DFT results

amorphous TiO2 film surface with an areal OH density of 4.1/nm², bis(ethylcyclopentadienyl)ruthenium adsorbed on a full inhibitor layer of (dimethylamino)trimethylsilane (bound by SiMe3(NMe2) + H* → SiC3H9* + C2H7N; 3.4 per nm²), 1.46 nm² supercell / transition-state theory on HSE06-D3(BJ)//r2SCAN+rVV10 (remark: not checked against measurements; one patch of a glass that a learned potential made; with estimated vibrations) / Arrhenius activation energy E_a,des for desorption of the intact molecule, T = 250 °C: 0.66 eV / log10(k_des/s⁻¹) for molecular desorption at 150 °C: 10.3 / log10(k_des/s⁻¹) for molecular desorption at 250 °C: 11.8 / log10(k_des/s⁻¹) for molecular desorption at 350 °C: 12.9
Cu (111), bare, MoCl5 adsorbed on a full inhibitor layer of acetylacetone (enol) (bound by Hacac → C5H7O2* + ½ H2; 2.7 per nm²), less one molecule per cell,, 1.48 nm² supercell / transition-state theory on r2SCAN+rVV10 (remark: not checked against measurements; with estimated vibrations) / Arrhenius activation energy E_a,des for desorption of the intact molecule, T = 400 °C: 4.23 eV / log10 of the attempt frequency for molecular desorption in s⁻¹ at 400 °C: 17.7 / log10(k_des/s⁻¹) for molecular desorption at 250 °C: -23.0 / log10(k_des/s⁻¹) for molecular desorption at 400 °C: -13.9 / log10(k_des/s⁻¹) for molecular desorption at 550 °C: -8.2
amorphous Si3N4 with 4.3 NH2 and 4.3 NH per nm², HfI4 adsorbed, 1.16 nm² cell / transition-state theory on optB88-vdW//r2SCAN+rVV10 (remark: not checked against measurements; includes a surface proton's move; one patch of a glass that a learned potential made; the slab has a lower form) / Arrhenius activation energy E_a,des for desorption of the intact molecule, T = 250 °C: 2.14 eV / log10(k_des/s⁻¹) for molecular desorption at 150 °C: -7.1 / log10(k_des/s⁻¹) for molecular desorption at 250 °C: -2.2 / log10(k_des/s⁻¹) for molecular desorption at 350 °C: 1.1 / log10(k_des/s⁻¹) for molecular desorption at 450 °C: 3.5
bare Mo(110), MoOCl4 adsorbed on a full inhibitor layer of ethanol (bound by EtOH → C2H5O* + ½ H2; 5.9 per nm²), 1.54 nm² cell / transition-state theory on r2SCAN+rVV10 (remark: not checked against measurements; the adsorbed precursor is ionized, so this holds only at about one per cell; with estimated vibrations) / Arrhenius activation energy E_a,des for desorption of the intact molecule, T = 400 °C: 2.73 eV / log10 of the attempt frequency for molecular desorption in s⁻¹ at 400 °C: 16.6 / log10(k_des/s⁻¹) for molecular desorption at 250 °C: -9.8 / log10(k_des/s⁻¹) for molecular desorption at 400 °C: -3.9 / log10(k_des/s⁻¹) for molecular desorption at 550 °C: -0.2
amorphous SiO2 film surface with an areal OH density of 4.1/nm², (cyclopentadienyl)trimethoxohafnium adsorbed on a full inhibitor layer of bis(dimethylamino)dimethylsilane (bound by SiMe2(NMe2)2 + H* → SiC4H12N* + C2H7N; 2.1 per nm²), less one molecule per cell,, 1.45 nm² supercell / transition-state theory on HSE06-D3(BJ)//r2SCAN+rVV10 (remark: not checked against measurements; one patch of a glass that a learned potential made; the reference layer relaxed to a lower form; the slab has a lower form; with estimated vibrations) / Arrhenius activation energy E_a,des for desorption of the intact molecule, T = 250 °C: 0.84 eV / log10(k_des/s⁻¹) for molecular desorption at 150 °C: 8.3 / log10(k_des/s⁻¹) for molecular desorption at 250 °C: 10.2 / log10(k_des/s⁻¹) for molecular desorption at 350 °C: 11.5
W (110), bare, tetrakis(dimethylamido)molybdenum adsorbed on a full inhibitor layer of butanethiol (bound by BuSH → C4H9* + S* + ½ H2; 2.7 per nm²), less one molecule per cell,, 1.48 nm² supercell / transition-state theory on r2SCAN+rVV10 (remark: not checked against measurements; it binds more strongly between the inhibitors; rates may be too high at low temperature; with estimated vibrations) / Arrhenius activation energy E_a,des for desorption of the intact molecule, T = 250 °C: 1.07 eV / log10 of the attempt frequency for molecular desorption in s⁻¹ at 250 °C: 18.6 / log10(k_des/s⁻¹) for molecular desorption at 150 °C: 5.9 / log10(k_des/s⁻¹) for molecular desorption at 250 °C: 8.3 / log10(k_des/s⁻¹) for molecular desorption at 350 °C: 10.0
pristine (100) surface of TiN, 3-hexyne adsorbed, 1.16 nm² supercell / transition-state theory on r2SCAN+rVV10 (remark: not checked against measurements) / Arrhenius activation energy E_a,des for desorption of the intact molecule, T = 250 °C: 1.09 eV / log10 of the attempt frequency for molecular desorption in s⁻¹ at 250 °C: 17.9 / log10(k_des/s⁻¹) for molecular desorption at 150 °C: 4.8 / log10(k_des/s⁻¹) for molecular desorption at 250 °C: 7.4 / log10(k_des/s⁻¹) for molecular desorption at 350 °C: 9.0 / log10(k_des/s⁻¹) for molecular desorption at 450 °C: 10.2
Ru (0001), bare, tetraisopropoxohafnium adsorbed on a full inhibitor layer of aniline (bound by aniline → C6H6N* + ½ H2; 1.9 per nm²), less one molecule per cell,, 1.57 nm² supercell / transition-state theory on r2SCAN+rVV10 (remark: not checked against measurements; with estimated vibrations) / Arrhenius activation energy E_a,des for desorption of the intact molecule, T = 250 °C: 2.90 eV / log10 of the attempt frequency for molecular desorption in s⁻¹ at 250 °C: 21.6 / log10(k_des/s⁻¹) for molecular desorption at 150 °C: -13.0 / log10(k_des/s⁻¹) for molecular desorption at 250 °C: -6.4 / log10(k_des/s⁻¹) for molecular desorption at 350 °C: -1.9
amorphous Ta2O5 surface with 4.7 OH groups per nm² on which MoCl5 has dissociated into adsorbed MoCl4 and Cl (one O atom moves from the surface to Mo as the product relaxes), H2 adsorbed, 1.27 nm² supercell / transition-state theory on ωB97M-V//r2SCAN+rVV10 (remark: not checked against measurements; one patch of a glass that a learned potential made; the precursor's own reaction is doubtful; the reference surface relaxed to a lower form; the slab has a lower form) / Arrhenius activation energy E_a,des for desorption of the intact molecule, T = 250 °C: 0.02 eV / log10(k_des/s⁻¹) for molecular desorption at 150 °C: 12.3 / log10(k_des/s⁻¹) for molecular desorption at 250 °C: 12.4 / log10(k_des/s⁻¹) for molecular desorption at 350 °C: 12.4 / log10(k_des/s⁻¹) for molecular desorption at 450 °C: 12.4
amorphous HfO2 film surface with an areal OH density of 6.7/nm², H2O adsorbed on a full inhibitor layer of trichloro(propyl)silane (bound by Si(nPr)Cl3 + H* → SiC3H7Cl2* + HCl; 2.5 per nm²), 1.19 nm² supercell / transition-state theory on ωB97M-V//r2SCAN+rVV10 (remark: r2SCAN+rVV10 missed its lab check on layers' densities and losses; one patch of a glass that a learned potential made) / Arrhenius activation energy E_a,des for desorption of the intact molecule, T = 250 °C: 0.69 eV / log10(k_des/s⁻¹) for molecular desorption at 150 °C: 7.7 / log10(k_des/s⁻¹) for molecular desorption at 250 °C: 9.3 / log10(k_des/s⁻¹) for molecular desorption at 350 °C: 10.4 / log10(k_des/s⁻¹) for molecular desorption at 450 °C: 11.1
amorphous WO3 surface bearing 4.1 OH groups per square nanometer, a model of the native oxide on W metal, bis(ethylcyclopentadienyl)ruthenium adsorbed, 1.46 nm² supercell / transition-state theory on r2SCAN+rVV10 (remark: not checked against measurements; one patch of a glass that a learned potential made) / Arrhenius activation energy E_a,des for desorption of the intact molecule, T = 250 °C: 1.04 eV / log10 of the attempt frequency for molecular desorption in s⁻¹ at 250 °C: 17.8 / log10(k_des/s⁻¹) for molecular desorption at 150 °C: 5.5 / log10(k_des/s⁻¹) for molecular desorption at 250 °C: 7.8 / log10(k_des/s⁻¹) for molecular desorption at 350 °C: 9.4 / log10(k_des/s⁻¹) for molecular desorption at 450 °C: 10.6
amorphous MoO3 with 4.1 OH per nm² (a model of molybdenum's native oxide), 3-hexyne adsorbed, 1.46 nm² cell / transition-state theory on r2SCAN+rVV10 (remark: not checked against measurements; one patch of a glass that a learned potential made) / Arrhenius activation energy E_a,des for desorption of the intact molecule, T = 250 °C: 0.48 eV / log10 of the attempt frequency for molecular desorption in s⁻¹ at 250 °C: 16.8 / log10(k_des/s⁻¹) for molecular desorption at 150 °C: 11.1 / log10(k_des/s⁻¹) for molecular desorption at 250 °C: 12.2 / log10(k_des/s⁻¹) for molecular desorption at 350 °C: 12.9